Computed values

[HSE06] interstitial H near the a-HfO₂/a-Al₂O₃ interface, within amorphous Al₂O₃, 1.4 Å off interface 2, attached to 1 O in charge state q = +1, to 2 Hf in charge state q = -1 (remark: one site in one model; a metastable level; the H stays a proton, with its electrons on the stack's own atoms; this method missed its lab check; includes rebonding): vertical CTL (0 → +1) referenced to the VBM of a-HfO₂ = 3.15 eV, Franck-Condon shift in the final state of the 0 → +1 charge transition = 1.44 eV, mass-weighted distortion ΔQ (+1/0) = 11.7 amu^½ Å
[HSE06] interstitial H near the a-HfO₂/a-SiO₂ interface, within amorphous SiO₂, 0.7 Å off interface 2, attached to 1 O in charge state q = +1, to 1 Hf in charge state q = -1 (remark: one site in one model; a metastable level; the H stays a proton, with its electrons on the stack's own atoms; its depth differs with its charge; this method missed its lab check; includes rebonding): vertical CTL (-1 → 0) referenced to the VBM of a-HfO₂ = 0.44 eV, Franck-Condon shift in the final state of the -1 → 0 charge transition = 1.89 eV, mass-weighted distortion ΔQ (0/-1) = 11.6 amu^½ Å